Calculated properties

When the (110) surface plane of CuScSrTe3 in Cmcm, #63 (12.1 Å film) is calculated with WC, the VBM depth below vacuum is 4.4 eV.
We ran PBEsol+D3 on the (100) surface plane of CsO2Cl in Cmcm, #63 (6.5 Å film) and found that its VBM depth below vacuum is 4.3 eV.
When the (010) surface of GaAlNSb in Cc (7.5 Å film) is calculated with DFT (LDA), the VBM depth below vacuum is 4.7 eV.
We ran SG4 on the (100) surface plane of MgBa2AsSb in Cmc21, #36 (4.7 Å film) and found that its VBM depth below vacuum is 2.4 eV.
We ran r²SCAN+D3(BJ) on the (11-20) surface plane of TiCsO6I in P312, #149 (10.4 Å film) and found that its VBM depth below vacuum is 7.8 eV.
When the (11-20) surface plane of Zn2TlCsSb2 in P-3m1, #164 (6.8 Å film) is calculated with vdW-DF3-opt1, the VBM depth below vacuum is 3.7 eV.
When the (010) surface of MgCd2STe2 in Cm (4.4 Å film) is calculated with HISS+SOC, the VBM depth below vacuum is 6.5 eV.
When the (100) surface plane of ordered In0.8Ga0.2P0.6As0.4 in Imm2, #44 (6.2 Å film) is calculated with DFT-PBEsol, the VBM depth below vacuum is 5.2 eV.